Calculated properties

DFT (PBEsol) run on ordered AlAs0.5Sb0.5 (P-4m2), biaxial ε∥ = -1%, (001) plane finished: elastic constant C33 = 98.99 GPa, elastic constant C44 = 42.44 GPa, energy relative to the unstrained cell = 1.546 meV/atom, mean in-plane stress, positive in tension = -0.960 GPa, Poisson's ratio (Hill average) = 0.278, longitudinal speed of sound in a polycrystal = 5.189 km/s
optB86b-vdW run on HfMoN2 (P-6m2) finished: resistivity times mean free path, ρλ (in the basal plane) = 24.12 10⁻¹⁶ Ω m², resistivity times mean free path, ρλ (along c) = 93.24 10⁻¹⁶ Ω m²